Calculated properties

rutile SnO2 (P42/mnm), vacancy of Sn, charge -2, spin 1, about Ci symmetry, nucleus: Sn with 6 O at 2.02 to 2.08 Å, 2.07 Å from the atom with the most spin, mean of 2 alike by HSE06 (remark: this charge is never the stable one; the isotropic part lacks core polarization) → principal ¹¹⁹Sn hyperfine coupling constant of smallest magnitude 113 MHz, intermediate-magnitude principal component of the tin-119 hyperfine interaction 117 MHz, largest-magnitude principal value of the ¹¹⁹Sn hyperfine tensor 123 MHz